bare W(110), inhibitor layer of octylphosphonic acid (bound by OctPO3H2 → PC8H18O3* + ½ H2), 1.48 nm² cell
functional: rev-vdW-DF2//r²SCAN+rVV10
remark: r2SCAN+rVV10 missed its lab check on layers' densities and losses; its electronic state is in doubt
saturation coverage θ_sat (filled until no sites remain or further molecules gain over 2.0 eV less than the first): 5.4 molecules per nm²

amorphous Ta2O5 with 4.7 OH/nm², inhibitor layer of butanethiol (bound by BuSH + OH* → C4H9S* + H2O), 1.27 nm² cell
functional: rev-vdW-DF2//r²SCAN+rVV10
remark: r2SCAN+rVV10 missed its lab check on layers' densities and losses; one patch of a glass that a learned potential made; the full layer is unfavourable at 200 °C and 100 Pa; the slab has a lower form
saturation coverage θ_sat (filled until no sites remain or further molecules gain over 0.6 eV less than the first): 3.1 molecules per nm²